Calculations on the band of the Si-O stretch of OH bonded to Si (mixed with the bend of OH bonded to Si; the lower in wavenumber of 2 such; 2 modes per cell) at the reacting site after the step O-SiH2I* + H2O → O-SiH2(OH)* + HI (earlier: SiH2I2 binds at O-H and loses I as HI) on Q³ α-cristobalite SiO2(101) surface (4.9 SiOH nm⁻²) (cell area 1.6 nm²) with rev-vdW-DF2 (remark: the product may have lower forms) yield a mean bond distance of the stretching bonds of 1.655 Å.

Calculations on a neutral Ca atom on Ga's site in H-covered GaN(000-1) surface (3/4 ML H, 1.05 nm² supercell) with RPBE//r²SCAN+rVV10 (remark: r2SCAN+rVV10 missed its lab check; includes a rearrangement of the surface; may include the trapping of the dopant's carrier; the polar slab has an unscreened field) yield an energy of the atom in the fourth layer relative to the sixth layer of -0.16 eV.

Calculations on a surface Ir atom (bonded to 9 Ir, and to C of the adsorbate; 1.1 Å below the adsorbate-free surface's top heavy atom) beside reacted Co(CO)3(NO) (split into C2CoNO3 (on Ir) and CO (on Ir and O)) on (111) surface of iridium with 25% of its fcc hollows occupied by oxygen in a 2×2 superstructure (θ = 0.98 nm⁻²) with r²SCAN on r²SCAN+rVV10 geometries (remark: other products may be lower) yield a Bader charge on Ir in the ground state of 0.05 e and a Bader atomic charge q(Ir) in the core-hole final state, hole charge counted of -0.10 e.

Calculations on an N vacancy with added F near the Al2O3/GaN(0001) interface (Al2O3/GaN interface 2, nitrogen-polar (000-1) orientation of the GaN, 0.9 Å into the GaN) with HSE06 (remark: one site in one model) yield a spin-only total magnetic moment of the supercell, charge state +1 of 1 μB, a shortest bond distance from the F atom, to a neighbouring Al, charge state +1 of 1.951 Å, an IAO-based partial atomic charge on F at total charge +1 of -0.45 e and a largest local magnetic moment by Hirshfeld analysis, on Ga, charge state +1 of 0.24 μB.

Calculations on the band of the wag of NH2 bonded to N and Rh (mixed with the bend of NH bonded to N and two Rh; one mode per cell) at the reacting site after the step N2H4 → NHNH2* + H* (N2H4 dissociates at a bond to H) on pristine Rh(111) (cell area 1.0 nm²) with r²SCAN+rVV10 (remark: not checked against measurements; the product may have lower forms) yield an IR intensity per cell from the dynamic dipole normal to the surface of 24 km/mol.

With HISS, we obtain for a Si vacancy near the interface of HfO2/SiO2 on Si(110) (0.8 Å into the Si from interface 1, the upper (110) face of Si against SiO2, at a site bonded to 1 O + 3 Si, Fermi level at the VBM of Si, against Si) (remark: one site in one model; includes a wider rearrangement of the stack; not checked against measurements) a formation energy of the +1 charge state of 2.14 eV, a formation energy of the 0 charge state of 2.21 eV and a formation energy of the -2 charge state of 5.63 eV.

Calculations on gaseous PEt (name: ethylphosphorus) with binary-encounter-Bethe (BEB) theory on G0W0 levels//ωB97X-D3(BJ) (remark: not checked against measurements) yield a Maxwell-averaged electron ionisation rate coefficient ⟨σv⟩ at Te = 2 eV of 4e-16 m³/s, a Maxwell-averaged electron ionisation rate coefficient ⟨σv⟩ at Te = 3 eV of 2.8e-15 m³/s, a Maxwell-averaged electron ionisation rate coefficient ⟨σv⟩ at Te = 5 eV of 1.6e-14 m³/s and a Maxwell-averaged electron ionisation rate coefficient ⟨σv⟩ at Te = 10 eV of 7.8e-14 m³/s.

Calculations on a Ga atom (bonded to 5 O; 3.12 Å from the defect) at an O vacancy (charge 0; the missing O was bonded to 3 Ga; nearest metals Ga at 1.6 Å, Ga at 1.6 Å, Ga at 2.7 Å, Ga at 3.1 Å and Ga at 3.6 Å) in amorphous Ga2O3 with LAK on r²SCAN geometries (remark: such values missed their lab check; a learned potential made the glass; the sign means little, as η is near 1) yield a nuclear quadrupole coupling constant C_Q of ⁷¹Ga of 11.2 MHz.

With HSE06-D3(BJ)//r²SCAN+rVV10, we obtain for the reaction SnCl2(g) → SnCl2* (addition to dangling bonds; the Sn atom bridges the two sites) at neighbouring atoms of two dimers in one row (bare Ge and bare Ge) on bare Ge(001)-2×1 surface (2.56 nm² surface cell) (remark: not checked against measurements; one of the step's bonds has already formed) an E_ads of the unreacted molecule (negative = bound) of -2.26 eV.

Calculations on the reaction C2H2* → CHC* + H* on Al/Cu-terminated η2-CuAl(001) (axes b < c < a) with harmonic transition-state theory on rev-vdW-DF2 (remark: this method missed its lab check on barriers) yield a log10 k_fwd (s⁻¹) at 200 °C of -2.2, a log10 k_fwd (s⁻¹) at 300 °C of 0.5, a log10 k_fwd (s⁻¹) at 400 °C of 2.3, a log10 of the reverse reaction rate per site in s⁻¹ at unit coverages and 300 °C of 6.6 and a log10 of the reaction probability per incident gas molecule at 300 °C of 0.0.

With r²SCAN+rVV10, we obtain for polar orthorhombic (Pca21) ZrO2 with Nd on 6.25% of the cation sites and compensating vacancies on 1.56% of the O sites ((111) film biaxially strained by +2%, one Zr30Nd2O63 SQS, P reversal in 32 f.u., lowest path found, path unconstrained) (remark: not checked against measurements; the saddle is unconfirmed; its saddle is one of uniform reversal) an energy barrier for polarization reversal of 25.0 meV per formula unit.

With RPBE, we obtain for Ag_4 on W(110)-(2×1)-O (0.5 ML, threefold hollow sites) (lowest-energy structure found, unreacted with the surface) (remark: the same calculation in r2SCAN+rVV10 missed its lab check; a larger cell may hold a lower, longer shape) an island binding energy per atom with respect to well-separated adatoms (> 0 if bound) of 0.04 eV, an E_(N−1) + E1 − EN (adsorbed clusters and isolated adatom) of -0.11 eV, a formation energy per atom relative to the bulk metal of 0.36 eV, a per-atom atomisation energy of the adsorbed cluster into gas-phase atoms, leaving the clean slab of 1.65 eV and a splitting energy into 2-atom + 2-atom adsorbed clusters of -0.11 eV.

Calculations on non-polar orthorhombic (Pbcn) ZrO2 with N on 3.12% of the anion sites and Cl on 3.12% of the anion sites (relaxed lattice, Zr32O60N2Cl2 simulation cell) with PBEsol (remark: not checked against measurements) yield a shortest pseudocubic lattice parameter of 5.034 Å, a length of the middle pseudocubic axis of 5.218 Å and a longest pseudocubic lattice parameter of 5.668 Å.

With r²SCAN+rVV10, we obtain for the reaction N-H* + YCp3 → N-Y(C5H5)2* + CpH (first ligand exchange) on β-Si3N4(0001) slab with 6.0 NH2 and 6.0 NH surface sites per nm² (1.50 nm² supercell) (remark: not checked against measurements) a binding energy of the reactant to the surface (negative if bound) of -1.09 eV, an E_rxn (non-interacting reactants to non-interacting products) of 0.66 eV, an E_rxn at the preferred site among those considered (non-interacting reactants to non-interacting products) of 0.35 eV, a ΔE (separated reactants → adsorbed products, before desorption) of -0.02 eV and an energy required to desorb the gaseous product of 0.68 eV.

Calculations on an O atom (in OH; bonded to H, and to 2 Si of the surface) of reacted H2O2 (split into 2 × OH (on Si)) on Si0.5Ge0.5(100)-(2×1), with one Cl on each dimer atom (coverage 0.82 per nm²) with PBEsol ΔSCF on r²SCAN+rVV10 geometries (remark: one random arrangement of the alloy; other products may be lower) yield an O 1s core ionization energy (relative to the vacuum level of the surface with no adsorbate, calibrated using one experimental peak) of 538.37 eV.

Calculations on MoO2Cl2/Ni(100), clean surface (adsorbed without dissociation, 1.04/nm²) with rev-vdW-DF2 (remark: the same calculation in r2SCAN+rVV10 missed its lab check; at best metastable, as a reacted form is lower in r2SCAN+rVV10) yield an adsorption energy E_ads (negative = exothermic) of -2.27 eV.

Calculations on N on C's site next to S on C's site in 4H-SiC [P63mc] (4H polytype, charge 0, spin 1/2, on the hexagonal site of C and the quasi-cubic site of C, about Cs symmetry, nucleus: Si with 4 C at 1.88 to 1.90 Å, 2.75 Å from the atom with the most spin, mean of 2 alike) with PBEsol on HSE06 geometries (remark: probably depends on the cell's size; the isotropic part lacks core polarization) yield a ²⁹Si isotropic hyperfine coupling constant of -10.3 MHz and a b(²⁹Si) (A∥ = a + 2b) of -1.82 MHz.

With RPBE//rev-vdW-DF2, we obtain for SiH3 adsorbed on the Ni/Si-terminated (111) surface of NiSi precovered with 1.9 dmap per nm² (1.54 nm² cell, dmap: 1-dimethylamino-2-propoxide) (remark: the same calculation in rev-vdW-DF2 missed its lab check on clean surfaces; the layer has a lower arrangement that the search missed) a formation energy with SiH4(g) and H2(g) as reference states of -0.18 eV.

With r²SCAN+rVV10, we obtain for CO2 on Si(111) whose top Si atoms each carry one Cl (adsorbed without dissociation, 0.87/nm²) a net Bader charge of the adsorbate of -0.01 e and a vacuum level shift ΔE_vac due to adsorption of 0.01 eV.

Calculations on Br2 on clean monoclinic HfO2(-111) (adsorbed without dissociation, 0.76/nm²) with r²SCAN+rVV10 (remark: at best metastable, as a reacted form is lower in r2SCAN+rVV10) yield a net Bader charge of the adsorbate of -0.08 e and a vacuum level shift ΔE_vac due to adsorption of -0.16 eV.

With HSE06+D3(BJ), we obtain for an O vacancy near the interface of amorphous Al2O3 on monolayer MoS2 (2.1 Å from interface 1 in a-Al2O3, coordinated by 3 Al) (remark: one site in one model) a spin-only total magnetic moment of the supercell, charge state +1 of 1 μB, a shortest Al···Al separation across the vacancy, charge state +1 of 3.31 Å and a largest local magnetic moment by Hirshfeld analysis, on Al, charge state +1 of 0.40 μB.

Calculations on a Ga atom (bonded to 4 O at 1.83 to 1.88 Å) (the 4th highest in coupling of 5 such) in amorphous In-Ga-Zn oxide (In:Ga:Zn = 2:3:1) (defect-free, quenched sample 3) with r2SCAN (remark: such values missed their lab check; a learned potential made the glass) yield a nuclear quadrupole coupling constant C_Q of ⁷¹Ga of 12.0 MHz and an EFG asymmetry parameter η of 0.75.

Calculations on nickel on the gallium sublattice at the Ga-core Lomer dislocation in GaAs [No. 216] (Burgers vector 1/2⟨110⟩, line along ⟨110⟩, glide plane (001), core structure: 5/7 ring, one defect per 16.0 Å of line) with HSE06 on r²SCAN geometries (remark: not checked against measurements; the crystal between the cell's cores is strongly sheared) yield a most stable charge state at the dislocation core with the Fermi level 47% of the way up the gap of -1 e, a most stable charge state in the bulk with the Fermi level 47% of the way up the gap of -1 e, a 0/-1 charge-state transition energy in the bulk crystal, away from the dislocation, referenced to the bulk valence band edge of 0.11 eV and a -1/-2 charge-state transition energy in the bulk crystal, away from the dislocation, referenced to the bulk valence band edge of 1.26 eV.

With PBEsol, we obtain for a single Pt adatom on Ta(110) with both in-plane lattice constants reduced by 3% (remark: not checked against measurements) a lowest hopping diffusion barrier of 0.651 eV.